At the SevenNet-l3i5 (machine-learned potential) level, ordered Ba₂Hf₀.₅Zr₀.₅PbO₆ [I4/mmm, #139] shows a ΔE_f of -2.50 eV atom⁻¹.
According to PET-MAD-S 1.6+D3(BJ) (machine-learned potential), a sheet of SnPtS₂Se₂ [C2/m, #12] (1-layer-thick film) has a ΔE_f of -0.40 eV atom⁻¹.
At the PET-OMAD-S (machine-learned potential) level, TiTaSi₄ [F222, #22] shows a ΔE_f of -0.63 eV atom⁻¹.
At the PBE+D3(BJ) level, ordered GaTe₀.₅Se₀.₂₅S₀.₂₅ [Pm, #6] shows a ΔE_f of -0.45 eV atom⁻¹.
According to SevenNet-l3i5 (machine-learned potential), ZrSe2 [Pca21] has a ΔE_f of -1.19 eV atom⁻¹.
According to optB88-vdW, Na₂LiBi₃S₆ [C2/m, #12] has a ΔE_f of -0.98 eV atom⁻¹.
According to GGA-PBEsol, Pt₄InSb [C2/m, #12] has a ΔE_f of -0.24 eV atom⁻¹.
At the r²SCAN level, InAl3O6 [R3] (remark: doubtful: it includes the strain energy of another functional's geometry) shows a ΔE_f of -2.94 eV atom⁻¹.